Computed values

Q: What does r²SCAN+rVV10 give for LaLuO3 (100) on top of Sr2TiO4 (001)?
A: The work of separation W_sep is 0.942 J m-2, the closest atomic contact across the interface is 2.21 angstrom and the interface dipole (ID) is 1.48 eV.

Task: estimate the r²SCAN+rVV10 result for VH2 (111) on top of cubic TaN (100).
Answer: work of separation W_sep 2.11 J m-2, closest atomic contact across the interface 1.87 angstrom and Φ(film) − Φ(substrate) 1.34 eV

Task: estimate the r²SCAN+rVV10 result for Pnma SrCaSn(100) on P63/mmc LiO(0001).
Answer: work of separation W_sep 3.38 J m-2, closest atomic contact across the interface 2.11 angstrom and interface dipole (ID) 0.978 eV

Q: What does r²SCAN+rVV10 give for SrCO3 (100) on top of Ba3V2O8 (0001), lattice match 2?
A: The work of separation W_sep is 0.494 J m-2, the closest atomic contact across the interface is 2.60 angstrom and the interface dipole (ID) is 1.33 eV.

Q: What does r²SCAN+rVV10 give for CaO (100) on top of Sr2Nb2O7 (010)?
A: The work of separation W_sep is 0.645 J m-2, the closest atomic contact across the interface is 2.44 angstrom and the interface dipole (ID) is -0.517 eV.

Q: What does r²SCAN+rVV10 give for GeSe (100) on top of Cu2CdGeTe4 (110)?
A: The work of separation W_sep is 0.383 J m-2, the closest atomic contact across the interface is 2.37 angstrom and the interface dipole (ID) is -0.436 eV.

Q: What does r²SCAN+rVV10 give for SrO (100) on top of hexagonal GaN (10-10)?
A: The work of separation W_sep is 1.04 J m-2, the closest atomic contact across the interface is 1.97 angstrom and the interface dipole (ID) is -2.81 eV.

Q: What does r²SCAN+rVV10 give for Ag (111) on top of Bi2Ru2O7 (111)?
A: The work of separation W_sep is 1.29 J m-2 and the closest atomic contact across the interface is 2.27 angstrom.

Task: estimate the r²SCAN+rVV10 result for I41/a SrZnF4(112) on Fm-3m MnS(100).
Answer: work of separation W_sep 0.870 J m-2, closest atomic contact across the interface 1.99 angstrom and interface dipole (ID) 0.290 eV

Task: estimate the r²SCAN+rVV10 result for Fd-3m YNi2(100) on Pnma Ni2Si(100).
Answer: work of separation W_sep 3.46 J m-2, closest atomic contact across the interface 2.28 angstrom and Φ(film) − Φ(substrate) -1.88 eV

Task: estimate the r²SCAN+rVV10 result for K2PdCl4 (100) on top of Ge (111).
Answer: work of separation W_sep 0.286 J m-2, closest atomic contact across the interface 3.30 angstrom and interface dipole (ID) -1.50 eV

Q: What does r²SCAN+rVV10 give for orthorhombic SrZrO3 (010) on top of InP (100), lattice match 2?
A: The work of separation W_sep is 1.25 J m-2, the closest atomic contact across the interface is 2.11 angstrom and the interface dipole (ID) is -0.480 eV.

Task: estimate the r²SCAN+rVV10 result for Ir (111) deposited on MgWO4 (010) (remark: this method failed a lab check: a work of adhesion's change between two substrates).
Answer: work of separation W_sep 0.870 J m-2, effective work of adhesion min(W_sep, 2γ_metal) 0.871 J m-2 and contact angle θ 134 deg

Task: estimate the r²SCAN+rVV10 result for LiZnP (110) on top of SiSe2 (100), lattice match 2.
Answer: work of separation W_sep 0.176 J m-2, closest atomic contact across the interface 2.81 angstrom and interface dipole (ID) 0.124 eV

Q: What does r²SCAN+rVV10 give for P4/mmm TiAl(101) on P63/mmc Sm(0001)?
A: The work of separation W_sep is 2.76 J m-2, the closest atomic contact across the interface is 2.92 angstrom and the Φ(film) − Φ(substrate) is 1.06 eV.

Q: What does r²SCAN+rVV10 give for In (101) on top of Pt6Si5 (001)?
A: The work of separation W_sep is 2.25 J m-2, the closest atomic contact across the interface is 2.71 angstrom and the Φ(film) − Φ(substrate) is -1.31 eV.

Task: estimate the r²SCAN+rVV10 result for bilayer MoTe2 (remark: this method failed a lab check: work of separation).
Answer: ideal work of separation 0.359 J m-2

Task: estimate the r²SCAN+rVV10 result for Al (111) on top of GdAlO3 (100) (remark: this method failed a lab check: work of separation).
Answer: work of separation W_sep 1.17 J m-2

Q: What does r²SCAN+rVV10 give for CoGa3 (111) on top of LaCu2 (0001), lattice match 2?
A: The work of separation W_sep is 2.67 J m-2, the closest atomic contact across the interface is 2.37 angstrom and the Φ(film) − Φ(substrate) is 0.127 eV.

Task: estimate the r²SCAN+rVV10 result for TiN (100) on top of Ba3TiS5 (001) (remark: this method failed a lab check: work of separation).
Answer: work of separation W_sep 0.607 J m-2

Q: What does r²SCAN+rVV10 give for Fm-3m ScSb(100) on Im-3m Nb(100)?
A: The work of separation W_sep is 2.28 J m-2, the closest atomic contact across the interface is 2.80 angstrom and the Φ(film) − Φ(substrate) is 0.643 eV.

Task: estimate the r²SCAN+rVV10 result for I4/mmm In(001) on P6222 NbGe2(10-10).
Answer: work of separation W_sep 1.80 J m-2, closest atomic contact across the interface 2.86 angstrom and Φ(film) − Φ(substrate) 0.266 eV

Task: estimate the r²SCAN+rVV10 result for orthorhombic SrZrO3 (010) on top of GaSb (110).
Answer: work of separation W_sep 0.492 J m-2, closest atomic contact across the interface 1.86 angstrom and interface dipole (ID) -0.808 eV

Q: What does r²SCAN+rVV10 give for Fm-3m Na2Se(110) on F-43m InAs(110), fit 3?
A: The work of separation W_sep is 0.467 J m-2, the closest atomic contact across the interface is 2.46 angstrom and the interface dipole (ID) is -1.36 eV.